formula  system  functional  remark  equilibrium defect charge state across the full band gap of SnO [e]
vacant oxygen site near the boundary between (001)-oriented SnO and its amorphous Al₂O₃ overlayer  4.9 Å into the amorphous Al2O3 from interface 2, at a site bonded to 3 Al  TASK  one site in one model; shallow levels aren't counted  0.00